Computed values

Crystal; System; Method; Remark; Result
MoSi2(s) formation via Mo(C6H6)2(g) + 4 Si2Cl6(g) → MoSi2(s) + 2 C6H6(g) + 6 SiCl4(g); -; rev-vdW-DF2; this method missed its lab check, putting depositions too far uphill; "electronic reaction energy -3.26 eV; reaction free energy with each gas at 1 bar (200 °C) -5.05 eV; reaction free energy with each gas at 1 bar (300 °C) -5.39 eV; reaction free energy with each gas at 1 bar (400 °C) -5.72 eV"
amorphous SiOCN with 11 at.% H (Si40O40N18C10H14 model); one CO2 molecule; transition-state theory on r²SCAN+rVV10; "not checked against measurements; the glass is a bond-switching model; for the intact gas, which may also react with the glass; uncertain by an order of magnitude or more; a real film may be far more permeable"; "log10 of the permeability in mol/(m s Pa) (dilute gas, 200 °C, median over 5 cells) -22.4; log10 of the permeability in mol/(m s Pa) (dilute gas, 400 °C, median over 5 cells) -20.4"